DFT results

Within harmonic transition-state theory on RPBE//rev-vdW-DF2, the reaction Mo((CH3)3CN)2Cl2* + Si(CH3)3* → Mo((CH3)3CN)2Cl* + SiCl(CH3)3* on Mo(110) is found to have a log10 k_fwd (s⁻¹ per site, unit coverages) at 200 °C of -5.1, a log10 k_fwd (s⁻¹ per site, unit coverages) at 300 °C of -1.7, a log10 k_fwd (s⁻¹ per site, unit coverages) at 400 °C of 0.7 and a log10(k_rev/s⁻¹) at 300 °C, per site at unit coverages of 4.7.
the reaction CH2C(CH2)CH2O* → tmm* + O* on Ru(0001) (tmm: trimethylenemethane) was studied in harmonic transition-state theory on RPBE//rev-vdW-DF2, where its log₁₀ of the forward rate constant kf (s⁻¹) at 200 °C equals 6.5, its log₁₀ of the forward rate constant kf (s⁻¹) at 300 °C equals 7.7, its log₁₀ of the forward rate constant kf (s⁻¹) at 400 °C equals 8.6 and its log10(k_rev/s⁻¹) at 300 °C, per site at unit coverages equals -3.6.